Simulation summary

| compound | symmetry | case | method | remark | result | measured |
|---|---|---|---|---|---|---|
| V2Ni | #69 | - | r²SCAN | - | lattice constant b 3.840 Å; lattice constant c 11.71 Å; density 7.327 g/cm³; mean distance to the nearest neighbour 2.489 Å; shortest distance from V to its first shell of neighbours 2.489 Å; longest distance from V to its first shell of neighbours 2.826 Å | - |
| HfSnSe2Te2 | C2/m | +2% biaxial strain in the (100) plane | rVV10 | - | lattice constant b 4.009 Å; lattice constant c 7.455 Å; density 6.443 g/cm³; mean distance to the nearest neighbour 2.857 Å; shortest distance from Sn to its first shell of neighbours 2.959 Å; longest distance from Sn to its first shell of neighbours 3.035 Å | - |
| N | #20 | - | HSE06+D3 | - | lattice constant b 6.251 Å; density 1.098 g/cm³; mean distance to the nearest neighbour 1.102 Å | N2 (face-centred cubic, Pa-3): density = 1.026 g/cm³ (single crystal) |
| KHClI | #6 | - | GGA-PBEsol | - | lattice constant b 4.601 Å; density 2.340 g/cm³; mean distance to the nearest neighbour 2.047 Å; mean distance from Cl to its nearest neighbour 1.385 Å | - |
| W2OF8 | C2/m | +2.4% biaxial strain in the (001) plane | r²SCAN+rVV10 | - | lattice constant b 8.897 Å; lattice constant c 6.491 Å; density 5.119 g/cm³; mean distance to the nearest neighbour 1.882 Å; shortest distance from F to its first shell of neighbours 1.833 Å; longest distance from F to its first shell of neighbours 2.087 Å | - |
| PbSi4C | #44 | uniaxial strain ∥ [010]: -2.4% | r²SCAN | - | lattice constant b 3.796 Å; density 4.823 g/cm³; mean distance to the nearest neighbour 2.200 Å; mean transverse strain 0.628 % | - |
| Ba2PtAu | #38 | - | r²SCAN | doubtful: two programs disagree under PBEsol | lattice constant b 4.424 Å | - |
| La5Ga | #65 | - | r²SCAN | doubtful: two programs disagree under PBEsol | lattice constant b 16.27 Å | - |
| Mn2Fe2PdNi | #10 | - | r²SCAN | - | lattice constant b 2.703 Å; lattice constant c 6.317 Å; density 8.101 g/cm³; β of the conventional cell 90.62 ° | - |
| AuInSb2 | #25 | - | GGA-PBEsol | doubtful | lattice constant b 3.823 Å; lattice constant c 7.741 Å | - |
| P2S | #12 | - | r²SCAN+D3(BJ) | - | lattice constant b 3.175 Å; density 2.377 g/cm³; mean distance to the nearest neighbour 2.178 Å; mean distance from S to its 2 nearest neighbours 2.154 Å | - |
| PSF3 | Pmn21 | at 1 GPa | HSE06+D3 | - | lattice constant b 5.808 Å; lattice constant c 4.688 Å; density 2.245 g/cm³; mean distance to the nearest neighbour 1.601 Å; shortest distance from P to its first shell of neighbours 1.536 Å; longest distance from P to its first shell of neighbours 1.537 Å | - |